First-principles data

Formula	Symmetry	System	Theory	Remark	Specific surface energy [J m-2]
Nb2CrFe3	P63/mmc	(10-10) surface, 8.3 Å film	DFT (r2SCAN)	doubtful	2.66
dipotassium peroxide (KO)	Cmce	(110) surface plane, 7.2 Å thick	hybrid DFT (HSE06)	-	0.36
(11-20) RbCoBiCl6 surface	P312	6.7 Å thick	HISS	doubtful: it includes the strain energy of another functional's geometry	0.06
(110) TlCu3S2 surface	C2/m	10.9 Å thick	DFT (r2SCAN)	-	0.33
(110) Y3Ru2Au surface	P4/mmm	7.2 Å thick	hybrid DFT (HSE06)	doubtful: it includes the strain energy of another functional's geometry	1.57
(111) antifluorite dimagnesium germanide surface	-	11.0 Å thick	PET-OMat-S (machine-learned potential)	-	0.56
ZrTaAg	P4/nmm	(100) surface, 8.5 Å film	hybrid DFT (HSE06)	doubtful: it includes the strain energy of another functional's geometry	1.89
(001) LaPd4Sn2 surface	P4_2/mnm	8.5 Å thick	DFT (PBEsol)	-	1.39
(010) InGa3AsSb3 surface	Cm	8.3 Å thick	DFT (r2SCAN)	-	0.32
(100) TaNb4Ge3 surface	I4/mcm	10.1 Å thick	DFT (PBEsol)	-	2.65
(001) Ta6W5Al surface	Immm	20.5 Å thick	DFT (r2SCAN)	-	3.15
(11-20) YSiO surface	R-3m	5.6 Å thick	DFT (PBEsol)	-	1.40
Na3Sr3Sb2Bi	P-62m	(10-10) surface, 14.2 Å film	MS1	doubtful: it includes the strain energy of another functional's geometry	0.62
(100) Ba2PdPH surface	P2_1/m	13.0 Å thick	hybrid DFT (HSE06)	-	0.20
(001) YPdAl surface	Pnma	11.5 Å thick	r²SCAN+D3(BJ)-ATM	-	1.70
(100) CrIr surface	Pmma	8.3 Å thick	DFT (r2SCAN)	-	2.63